a 5-atom Ni cluster on hydroxylated monoclinic HfO2(-111), with 2.3 terminal OH and 2.3 bridging OH per nm² (unreacted with the surface) was studied in rev-vdW-DF2 (remark: the same calculation in r2SCAN+rVV10 missed its lab check), where its energy of the heaped or upright form less the flat-lying form equals -0.42 eV.

Pt4 on θ-TaN(0001) terminated by a full NH layer in place of the next N (unreacted with the surface) was studied in GGA-PBEsol (remark: the same calculation in r2SCAN+rVV10 missed its lab check; a lower flat form between the capping groups may have been missed; a larger cell may hold a lower, longer shape; rests on an intact structure that is metastable against reacting with the surface; an idealized termination), where its energy of the heaped or upright form less the flat-lying form equals -1.48 eV.